Calculated properties

PBEsol run on BaSrNH in Cm, #8 finished: mean electronic relative permittivity = 7.114, long-wavelength refractive index (mean over directions) = 2.667
GFN1-xTB (tight binding) run on Ge2Si3C3 in Amm2, #38, neutral antisite Si on the C sublattice (site 2 of 2), 32-atom host supercell finished: density of states within about 0.4 eV of the Fermi level = 0.112 states/eV per atom
PBEsol run on SrAgSbSe3 in P21/m, #11 finished: shear modulus (Hill average) = 21.38 GPa, Young's modulus (Hill average) = 54.96 GPa, highest zone-centre vibration of the computed cell = 171.9 cm⁻¹, Poisson's ratio (Hill average) = 0.285, longitudinal speed of sound in a polycrystal = 3.450 km/s, transverse speed of sound in a polycrystal = 1.891 km/s
HSE06 run on hcp Al in P63/mmc finished: density of states within about 0.4 eV of the Fermi level = 0.394 states/eV per atom
PBEsol run on Ce2Pd2Cd, (100) film, about 12 Å thick, with La for the outermost Ce finished: calculated band gap = 0.00 eV
HISS run on Sb2Te3, S atom occupying a Te lattice site (3-fold site) in a sheet, site fraction 1/36 (remark: doubtful) finished: electron affinity = 4.30 eV
r2SCAN+SOC run on V5Se4 in I4/m, #87, Ag atom occupying a vanadium lattice site (12-fold site), site fraction 1/15 (remark: doubtful: it includes the strain energy of another functional's geometry) finished: substitution energy = 2.91 eV
RS-DDH run on M-type GdTaO4, Sn atom occupying a Ta lattice site, site fraction 1/4 finished: calculated widest gap near the Fermi level = 4.772 eV, calculated gap between filled and empty levels = 0.544 eV, net spin moment of the cell = 27 μB, largest spin moment on one atom = 6.935 μB